formula	space group	method	result
RbCuZnF₆	Imma, no. 74	r2SCAN shifted to the HSE06 gap	refractive index at 589 nm (along a) 1.79; refractive index at 589 nm (along b) 1.81; refractive index at 589 nm (along c) 1.78
La2GaN3	C2/c	r2SCAN shifted to the HSE06 gap	refractive index at 589 nm (at 7° from a) 2.74; refractive index at 589 nm (nearly perpendicular to the ab plane) 2.83; refractive index at 589 nm (along b) 2.92